- Ti2WSi6 (C222): DFT (PBEsol) cell parameter a 4.676 Å, b 8.093 Å, unit-cell edge length c 6.482 Å, crystal density 6.065 g/cm³, mean nearest-neighbour distance 2.533 Å, closest atom–atom distance 2.520 Å
- D022 VAl3 (I4/mmm): r2SCAN meta-GGA (remark: doubtful) density of states within about 0.2 eV of the Fermi energy 0.163 states/eV per atom